hydroxylated monoclinic HfO2(001) surface (7.6 bridging OH/nm²), surface O atom (bonded to 2 Hf, and to Hf of the adsorbate; 0.1 Å below the adsorbate-free surface's top heavy atom; O-Hf 2.05 to 2.15 Å, O-adsorbate Hf 2.03 Å; one of 2 alike) beside the adsorbed product of the step O-H* + O-Hf(NEtMe)3* → (O)2Hf(NEtMe)2* + HNEtMe (earlier: Hf(NEtMe)4 binds at O-H and loses NEtMe as HNEtMe), surface coverage 0.95 nm⁻² by HSE06 ΔSCF on r²SCAN+rVV10 geometries (remark: its lab check passed, but had no case like this; the product may have lower forms) -> O 1s XPS binding energy referred to the vacuum level of the surface before adsorption and calibrated to a single measured peak 535.07 eV, O 1s core-level shift with respect to the substrate line -0.24 eV
a-InGaZnO4 (low density, 4.75 g/cc), In atom (neighbours O at 2.06, 2.11, 2.11, 2.20 and 2.23 Å; nearest metal Ga at 3.02 Å; 2.31 Å from the defect) at an O vacancy (charge +1; the missing O was bonded to 2 In and 1 Ga; nearest metals Ga at 1.7 Å, In at 2.3 Å, In at 2.3 Å, Ga at 3.3 Å and Zn at 3.3 Å) by r2SCAN (remark: a learned potential made the glass; this form is never the stable one in HSE06) -> integrated s spin density within the atom's PAW sphere 0.009 electrons, p-orbital spin population in the atom's PAW sphere 0.001 electrons, d-orbital spin population in the atom's PAW sphere 0.001 electrons
gaseous TiCl3(NC4H8), name: trichloro(pyrrolidino)titanium by ωB97M-V//ωB97X-D3(BJ) (remark: not checked against measurements) -> first vertical ionization energy 9.11 eV, vertical EA 1.68 eV, adiabatic electron affinity 2.29 eV, first VDE of the corresponding monoanion 2.77 eV
splitting of a free OsS2 molecule into neutral OsS and S fragments by PBE0-D3(BJ)//ωB97X-D3(BJ) (remark: not checked against measurements) -> BDE(0 K) 4.92 eV
[Ni(C2H2N3)(H2O)5]+ in water, octahedral, triplet, ligand bound by 1 ring N; ligand, in any protonation state: 1,2,3-triazole by ωB97M-V/SMD//B3LYP-D4 with no outer waters -> IAO charge on Ni 1.38 e, intrinsic atomic orbital charge on the 1,2,3-triazole ligand -0.73 e, average H2O ligand charge (IAO) 0.07 e, most positive H atomic charge (IAO) 0.435 e, Ni atomic spin density 1.76
Ta(CH3) adsorbed on N-terminated ε-TaN(10-11) by rev-vdW-DF2 -> shortest adsorbate-to-substrate Ta–N bond distance 1.98 angstrom, shortest bond between an Ta atom of the adsorbate and an Ta atom of the surface 2.81 angstrom, intra-adsorbate Ta–C bond length 2.16 angstrom, length of the longest C-H bond within the adsorbed species 1.11 angstrom
Mo(110) (clean surface), Si atom (in ClSi; bonded to Cl, and to 4 Mo of the surface) of reacted SiCl4 (split into ClSi (on Mo) and 3 × Cl (on Mo)), surface coverage 0.89 nm⁻² by RPBE ΔSCF on r²SCAN+rVV10 geometries (remark: not checked against measurements; other products may be lower) -> ΔBE(Si 2p3/2) vs. Si bonded to 4 Cl in gas-phase SiCl4, after adding the work function Φ of the adsorbate-free surface -6.28 eV
otherwise H-covered Si(001) with a (2×1) reconstruction, reaction SiH3* → SiH* + H2(g) (elimination from an adsorbed fragment; the group's H leaves with one of its own H atoms) at the two atoms of one dimer (Ge-SiH3 and Ge-H), surface supercell of 2.36 nm² by transition-state theory on r²SCAN+rVV10 (remark: not checked against measurements) -> log10 k (k in s⁻¹) at 400 °C -2.2, log10 k (k in s⁻¹) at 600 °C 1.4, log10 k (k in s⁻¹) at 800 °C 3.6, log10 k (k in s⁻¹) at 1000 °C 5.2
C on Se's site in free-standing monolayer SnSe (puckered) by dielectric-dependent range-separated hybrid r²SCAN (remark: one charge is never the lowest in HSE06 (negative U); an unsure charge correction; such values missed their lab check) -> (−/2−) CTL above the VBM 1.24 eV, (−/2−) CTL below the CBM 0.95 eV, position of the -1/-2 defect transition level relative to E_vac -3.84 eV
reaction of adsorbed N,N'-dimethylacetamidinate with adsorbed CH3OH to give adsorbed N,N'-dimethylacetamidine and adsorbed CH3O on Ru(10-15), HMe-amd: N,N'-dimethylacetamidine, Me-amd: N,N'-dimethylacetamidinate by rev-vdW-DF2 (remark: this method missed its lab check; no saddle, as the path falls straight to the products) -> activation energy along the proposed path, from separately adsorbed reactants 0.36 eV
polar orthorhombic (Pca21) ZrO2 with Zn on 3.12% of the cation sites and compensating vacancies on 1.56% of the O sites, stress-free, one quasi-random Zr31ZnO63 cell, uniform polarization reversal with the polar and spacer layers swapping roles by LDA (remark: not checked against measurements) -> transition-state energy for polarization switching, relative to the initial polar state 36.2 meV per formula unit, relative energy of the reversed state (initial state = 0, dopants not redistributed) 20.7 meV per formula unit, Psp (half the switching charge along c) 51.8 μC cm⁻²
S(ads) on bare W(110), atomic adsorption, coverage of 0.88 nm⁻² by r²SCAN+rVV10 -> adsorbate charge state from Bader charge analysis (net charge, electron gain negative) -0.91 e, adsorption-induced work function change -0.03 eV, size of the Hirshfeld-partitioned spin moment on the adsorbed species 0.00 Bohr magnetons
bare, unpassivated (0001) surface of the α polymorph of Al2O3, surface Al atom (bonded to 3 O, and to O of the adsorbate; 0.5 Å above the adsorbate-free surface's top heavy atom) beside reacted acetylacetone (enol) (split into C5H7O2 (on Al) and H (on O)), surface coverage 0.73 nm⁻² by PBEsol ΔSCF on r²SCAN+rVV10 geometries (remark: its calibration, in a metal, may not carry over; other products may be lower) -> Al 2p3/2 XPS binding energy referred to the vacuum level of the surface before adsorption and calibrated to a single measured peak 79.05 eV
amorphous In-Ga-Zn oxide (In:Ga:Zn = 1:3:2), Ga atom (bonded to 4 O at 1.83 to 1.88 Å), defect-free, quenched sample 2 by r²SCAN with semicore states (remark: such values missed their lab check; a learned potential made the glass) -> ⁷¹Ga NMR quadrupolar coupling parameter C_Q -14.7 MHz
4H-silicon carbide, sulfur-for-carbon substitution (SC), at a hexagonal (h) C lattice site, total spin moment 1 μB in the +1 charge state and 0 μB in the 0 charge state by DD-r²SCAN (remark: such barriers missed their lab check, and real ones can be far lower) -> activation barrier for capture of an electron at charge +1, Marcus model 0.00 eV, classical activation energy for hole capture at charge 0, from the CC diagram 2.46 eV
rutile tin dioxide (No. 136), fluorine in an interstitial position (F_i), lowest-energy state along the hop path by r2SCAN (remark: a rival form or path lies close; not checked against measurements) -> lowest principal elastic dipole moment at charge +1 and EF = Ev (positive sign: defect expands the lattice) 5.8 eV, elastic dipole P_mid (intermediate eigenvalue, positive for outward expansion of the crystal), charge +1, EF = VBM 5.9 eV, elastic dipole tensor, max. principal value (q = +1, EF at VBM, > 0 for expansion) 15.7 eV
gas-phase EI fragmentation pathway Al(OH)2 + e⁻ → [Al(OH)]⁺ + OH + 2e⁻ by ωB97M-V//ωB97X-D3(BJ) (remark: not checked against measurements) -> thermodynamic threshold energy at 0 K 12.23 eV
amorphous phase of In-Ga-Zn-O with 2:2:1 cation stoichiometry, O atom (bonded to 1 In, 1 Ga and 1 Zn at 1.81 to 2.15 Å), quenched sample no. 3, free of defects by r2SCAN (remark: such values missed their lab check; a learned potential made the glass) -> ¹⁷O quadrupole coupling constant (C_Q) 5.92 MHz, quadrupole asymmetry parameter η 0.52
alpha-quartz silica, boron in an interstitial position (B_i), ground-state structure at each charge state q by HSE06 (remark: a doubtful state; not checked against measurements) -> dE_f/dε_∥ ((001) biaxial strain, tension positive, charge state +3, EF = E_VBM) 51 meV/%, lowest slope of formation energy vs. tensile strain among defect orientations, uniaxial stress along [100], charge +3, Fermi level at the valence band maximum 22 meV/%, max. dE_f/dε over orientations (uniaxial stress ∥ [100], tensile ε > 0, q = +3, EF = E_VBM) 27 meV/%
hafnium substituting for indium near the interface of amorphous HfO2 on amorphous In2O3, 3.0 Å into the a-In2O3 from interface 1 by r2SCAN (remark: one site in one model; one charge is only metastable; the glass itself may hold the carrier; the same calculation in HSE06 missed its lab check) -> +2/+1 trap level above the valence band edge of amorphous In2O3 -0.23 eV
(01-12) surface of α-AlF3 at its pentacoordinate site, reaction Al* + 3 F* + 2 H2(g) → Al vacancy + AlH2F(g) + 2 HF(g) at a top Al atom (originally bonded to 5 F), cell area 1.92 nm² by HSE06-D3(BJ)//r²SCAN+rVV10 (remark: r2SCAN+rVV10 missed its lab check on which materials etch) -> energy of the overall reaction per atom removed 8.34 eV
Ir(111) slab with a p(2×2) array of O adatoms in threefold fcc positions (¼ monolayer), Cl atom (in Cl2Si; bonded to Si) of reacted Si2Cl6 (split into Cl2Si (on Ir and O), Cl3OSi (with O from the slab, on Ir) and Cl (on Ir)), surface coverage 0.98 nm⁻² by PBEsol ΔSCF on r²SCAN+rVV10 geometries (remark: not checked against measurements; other products may be lower) -> Cl 2p3/2 core-electron binding energy shift (ΔCEBE) relative to Cl bound to Si in an isolated Si2Cl6 molecule once the adsorbate-free substrate's work function is added -1.91 eV
the reaction Ti(CH3)I3* + H* → TiI3* + CH4* on Al-terminated Al3Ti(110) by r²SCAN+rVV10//rev-vdW-DF2 (remark: this method puts whole depositions too far uphill; may include the slab's own magnetism) -> surface reaction energy ΔE, each adsorbate in its own cell -0.36 eV
wurtzite-phase Al0.67Sc0.33N (0001) layer between two grounded Ti-terminated TiN (111) contacts, 8 cation planes thick, ordered alloy with zigzag chains of the rarer cation, rock-salt TiN strained to fit the film, single domain, with 1/3 N added for each outermost cation at its top interface, at the bottom electrode by RPBE on r²SCAN+rVV10 geometries (remark: the same calculation in r2SCAN+rVV10 missed its lab check; the electrode is strained by up to 5.6%; an interface reacted; carriers spilled into the film in r2SCAN+rVV10, so barriers and fields reflect a pinned band edge, not the interface; includes any change in the interface's bonding) -> Φn(P away from electrode) − Φn(P toward electrode) -1.10 eV
second intermediate in the aqueous cleavage of the Si-Si bond of SiH(SiH3)(OH)-SiH3 (a cluster model of silicon) by HF2⁻, 3 further explicit waters, etchant at 1 mol/L, associative path; at this point: with the bond broken and a new group on the center by B3LYP-D4/C-PCM -> r(Si–Si_leaving) 3.990 angstrom, internuclear separation R(Si–F) of the new bond 1.640 angstrom, ∠(new ligand–central atom–leaving group) 166 °
amorphous Hf2Si2O5N2, reaction Si-N + NH3 → Si-NH2 + H-N of one molecule with one Si-N bond, at one 1.78 Å bond picked for a low transition state and for a low product, with the attacked Si bonded to 3 O and 1 N, and the leaving N to 3 Si at angles of 116° and 120° to the bond by transition-state theory on r²SCAN+rVV10 (remark: not checked against measurements; a learned potential made the glass; may be several orders of magnitude too high; the search is unsure in glasses with a metal; rough, as the saddle's unstable mode wasn't resolved; no tunnelling or back reaction) -> log10 of the rate constant in s⁻¹ from the pre-reaction complex at 25 °C 8.8, decadic logarithm of the rate in s⁻¹, normalised per bond, with the dissolved molecules in equilibrium with 1 bar of gas at 25 °C 0.7
diamond-cubic Ge (Fd-3m), Ta on Ge's site, in its lowest form at each charge by DD-r²SCAN -> isotropic elastic dipole in charge state -1 with the Fermi level at the VBM (positive for lattice expansion) 4.6 eV
a-Al2O3/β-Ga2O3(-201), O atom (bonded to 4 Ga at 1.91 to 2.11 Å; 5.9 Å into the β-Ga2O3 from the interface) in a stack by r²SCAN ΔSCF on HSE06 geometries (remark: atoms' shifts narrowly missed their lab check; one small model of the interface; the glass has partly ordered) -> O 1s core-electron binding energy (CEBE) minus its mean inside the β-Ga2O3 0.02 eV
H loss from adsorbed Mo(NH)I2 to give MoNI2* and H* on β-Mo2N(001) with Mo/N termination by harmonic transition-state theory on r²SCAN+rVV10//rev-vdW-DF2 (remark: the same calculation in rev-vdW-DF2 missed its lab check on barriers; the program warned about an electronic state) -> log10(k1/s⁻¹), forward step, T = 200 °C 1.2, log10(k1/s⁻¹), forward step, T = 300 °C 3.3, log10(k1/s⁻¹), forward step, T = 400 °C 4.8
gaseous MgCl(OtBu), name: (tert-butoxo)chloromagnesium by B2GP-PLYP-D3(BJ)//ωB97X-D3(BJ) (remark: not checked against measurements) -> first vertical ionization energy 9.66 eV, IE_ad 9.05 eV, vertical EA 0.20 eV, adiabatic electron affinity 0.74 eV, first VDE of the corresponding monoanion 1.63 eV
pair of neutral Be and Hg atoms in vacuum, collision treated classically, repulsive wall only, lowest state found, as a function of relative translational energy by scalar-relativistic LDA (remark: not checked against measurements) -> diffusion cross-section Q⁽¹⁾ at E = 100 eV 2.60 Å², diffusion cross-section Q⁽¹⁾ at E = 300 eV 1.46 Å², diffusion cross-section Q⁽¹⁾ at E = 1000 eV 0.669 Å², diffusion cross-section Q⁽¹⁾ at E = 3000 eV 0.294 Å²
gaseous TeF, name: tellurium monofluoride by PBE0-D3(BJ)//ωB97X-D3(BJ) (remark: not checked against measurements) -> first vertical ionization energy 9.20 eV, IE_ad 9.15 eV, vertical EA 1.99 eV, first VDE of the corresponding monoanion 2.15 eV